Simulation summary

Q: What does PBEsol give for Se substituting for N in HfZrN2 (space group P-6m2) (12.5% Se)?
A: The density of states within about 0.4 eV of the Fermi level is 0.288 states/eV per atom.